Simulation summary

1. Al$_3$V [I4/mmm, No. 139], TiAl3-type (D0_22), 0.2 at.% V-rich: PBEsol + transition-state theory with r2SCAN vibrations (remark: the same calculation in r2SCAN missed its lab check on diffusion in compounds; a lower path may exist) Arrhenius activation energy at 300 °C of the net-transport (not tracer) diffusivity of V (in the basal plane) 2.30 eV, log10 of the net-transport (not tracer) diffusivity of V in cm²/s at 100 °C (in the basal plane) -35.1, log10 of the net-transport (not tracer) diffusivity of V in cm²/s at 300 °C (in the basal plane) -24.3, log10 of the net-transport (not tracer) diffusivity of V in cm²/s at 400 °C (in the basal plane) -21.3